Computed values

Calculations on niobium rhodium tin antimonide (Nb₄Rh₄Sn₃Sb) (P4̄3m) with LDA yield a DOS near EF (about ±0.4 eV) of 0.882 states/eV per atom.

With r2SCAN, we obtain for ZrTi (P-3m1) (4 + 4 superlattice) a DOS near EF (about ±0.4 eV) of 1.210 states/eV per atom.

Calculations on TiSSe (Pmn2₁) with r2SCAN+rVV10 yield a DOS near EF (about ±0.4 eV) of 0.267 states/eV per atom.

Calculations on Li₃MgLa₂Pd₄ intermetallic (C222) with r2SCAN+SOC yield a DOS near EF (about ±0.4 eV) of 0.399 states/eV per atom.

Calculations on Sc₃AsS₂ (C2/m) with BEEF-vdW yield a DOS near EF (about ±0.4 eV) of 0.485 states/eV per atom.

With PBEsol, we obtain for mercury tin selenide (Hg₅Sn₃Se₈) (R3̄m) a DOS near EF (about ±0.4 eV) of 0.293 states/eV per atom.

Calculations on ordered Ba₀.₅Sr₀.₅MgSi₀.₇₅Ge₀.₂₅ (I4mm) with LDA yield a DOS near EF (about ±0.4 eV) of 0.158 states/eV per atom.

Calculations on MnPt₄ intermetallic (I4/m) with PBEsol yield a DOS near EF (about ±0.4 eV) of 1.198 states/eV per atom, a spin polarization near the Fermi level of 9.89 %, a highest Γ-point phonon frequency of the simulation cell of 200.9 cm⁻¹ and a maximum atom-resolved spin moment of 3.696 μB.

With PBEsol, we obtain for YSc₃Al₄Pb₄ intermetallic (Cm) (at the lattice parameters of YSc₃Al₄Ge₄) a DOS near EF (about ±0.4 eV) of 0.351 states/eV per atom.

Calculations on calcium iron cobalt silicide (Ca₂Fe₃CoSi₄) (C222) with PBEsol yield a DOS near EF (about ±0.4 eV) of 0.769 states/eV per atom, a spin polarization near the Fermi level of -15.18 %, a Hill shear modulus of 69.11 GPa, a Young's modulus (Voigt–Reuss–Hill average) of 173.7 GPa, a highest Γ-point phonon frequency of the simulation cell of 424.0 cm⁻¹ and a maximum atom-resolved spin moment of 0.496 μB.

With PBEsol, we obtain for ordered MnFeIn₀.₅Ga₁.₅ (Fmmm) (remark: not the ground state) a DOS near EF (about ±0.4 eV) of 0.756 states/eV per atom, a spin polarization near the Fermi level of -50.43 %, a Hill shear modulus of 66.01 GPa, a Young's modulus (Voigt–Reuss–Hill average) of 171.3 GPa, a highest Γ-point phonon frequency of the simulation cell of 298.1 cm⁻¹ and a maximum atom-resolved spin moment of 2.605 μB.

With r2SCAN+SOC, we obtain for ordered Pd₅Zn₀.₅Hg₀.₅ (C2/m) a DOS near EF (about ±0.4 eV) of 1.118 states/eV per atom.

With PBEsol, we obtain for MnCo₂Al₃ intermetallic (Cmmm) (remark: not the ground state) a DOS near EF (about ±0.4 eV) of 0.824 states/eV per atom and a maximum atom-resolved spin moment of 0.747 μB.

Calculations on V₃GeS₈ (Immm) with PBEsol yield a DOS near EF (about ±0.4 eV) of 0.653 states/eV per atom, a spin polarization near the Fermi level of 8.57 %, a highest Γ-point phonon frequency of the simulation cell of 441.8 cm⁻¹ and a maximum atom-resolved spin moment of 0.473 μB.

With r2SCAN+rVV10, we obtain for Hf3ZrSe5Te3 (P3m1) a DOS near EF (about ±0.4 eV) of 0.201 states/eV per atom.

Calculations on rubidium iron iridium arsenide (Rb₂FeIr₃As₄) (C222) with PBEsol yield a DOS near EF (about ±0.4 eV) of 0.265 states/eV per atom, a Hill shear modulus of 35.58 GPa, a Young's modulus (Voigt–Reuss–Hill average) of 87.95 GPa, a highest Γ-point phonon frequency of the simulation cell of 294.1 cm⁻¹, a polycrystalline Poisson's ratio ν (Hill average) of 0.236 and a longitudinal wave speed cL in a polycrystal of 3.491 km s⁻¹.

Calculations on hafnium tin vanadium selenide (Hf₂SnVSe₈) (P3m1) with r2SCAN+rVV10 yield a DOS near EF (about ±0.4 eV) of 0.242 states/eV per atom, a spin polarization near the Fermi level of 67.45 % and a maximum atom-resolved spin moment of 1.569 μB.

With HSE12, we obtain for zirconium vanadium germanide (ZrVGe) (P4/nmm) a DOS near EF (about ±0.4 eV) of 0.309 states/eV per atom.

With PBEsol+SOC, we obtain for B2 LuZn (Pm3̄m) a DOS near EF (about ±0.4 eV) of 0.768 states/eV per atom.

Calculations on PdAl5 (I4/mcm) with HSE06 yield a DOS near EF (about ±0.4 eV) of 0.215 states/eV per atom.

With HSEsol+SOC, we obtain for Ti₈NbVCo₂ intermetallic (I4/mmm) ((001) in-plane biaxial strain of +3%, no out-of-plane cell relaxation) (remark: doubtful: the cells may be in different spin or electronic states, so their differences needn't come from the stated change) a DOS near EF (about ±0.4 eV) of 1.134 states/eV per atom.

Calculations on cesium tantalum fluoride (CsTaF₃) (Pm3̄m) (at the lattice parameters of CsVF₃) with PBEsol+SOC (remark: doubtful: a missing or small moment may come from starting with too little spin, or none) yield a DOS near EF (about ±0.4 eV) of 0.789 states/eV per atom.

Calculations on Pt4S2Se5Te (P3m1) (+1.5% biaxial strain in the (0001) plane, other dimensions held) with LDA yield a DOS near EF (about ±0.4 eV) of 0.294 states/eV per atom.

Calculations on nickel germanide (NiGe) (Pm3̄m) with r2SCAN-L yield a DOS near EF (about ±0.4 eV) of 0.518 states/eV per atom.